Simulation summary

According to HSE06 hybrid DFT, oxygen vacancy near the a-HfO2/a-SiO2 interface (2.0 Å into the amorphous HfO2 from interface 1) (remark: one site in one model; the defect moves or rebonds away from this site; a lower structure may be missing; this method missed its lab check) has a trap energy ET − EV for the +2/0 transition, with respect to the a-HfO2 valence band of 4.03 eV.